First-principles data

compound, symmetry, system, method, DOS within ~0.4 eV of E_F [states/eV per atom]
B2 ruthenium aluminide, "Pm3̄m, No. 221", -, DFT-PBEsol, 0.731
ScNb3Re2, Cm, -, rev-vdW-DF2, 0.573
LaTe₃ (lanthanum tritelluride), -, two-dimensional structure, DFT (LDA), 0.721
Nb₂AsP, "Imm2, No. 44", "subjected to +2% equibiaxial strain parallel to (001), a {001} plane of the underlying tetragonal lattice", DFT-r2SCAN, 0.255